DFT results

Cl at a Σ17(530)[001] STGB of bcc W, one solute atom per 0.88 nm²
functional: DFT (r2SCAN)
remark: not checked against measurements
E_seg^FS (substitutional site in bulk W → most stable site on either fracture surface, negative = bound): -7.90 eV